Simulation summary

GGA-PBE predicts that monoclinic ordered Co2Hf0.5Zr0.5Si2 (space group #12) has a volume of 14 Å³ per atom.